compound & symmetry & functional & G-modulus [GPa] & Young's modulus [GPa] \\
\hline
La$_4$Si$_2$O$_7$Se$_3$ & I4$_1$/amd, no. 141 & r2SCAN meta-GGA & 47 & 123 \\
Ba$_6$Mo$_5$O$_{20}$(AsO$_4$) & P$\bar{1}$, no. 2 & r2SCAN meta-GGA & 25 & 66 \\